Computed values

According to DFT (r2SCAN), TaRhAuZn (space group I-4m2) has a formation energy of -0.2 eV per atom. At the DFT (LDA) level, Ta2Mn4GeSi (space group P4/mmm) shows a calculated bandgap of 0.0 eV. At the DFT (r2SCAN) level, Rb2CdGeSe4 (space group I-4) ([100]–[001] shear strain: +4.5%) shows a calculated smallest direct gap of 1.952 eV. According to DFT (r2SCAN), In2SbAs (space group P-4m2) (+0.5% uniaxial strain along [110]) has a V/N of 32 Å3/atom.